First-principles data

Au2CuSn3 (space group Cmcm) by r2SCAN → lattice constant a 4.267 Å, lattice constant b 22.25 Å, lattice constant c 5.464 Å, density 10.41 g/cm³, mean distance to the nearest neighbour 2.734 Å, shortest distance between two atoms 2.673 Å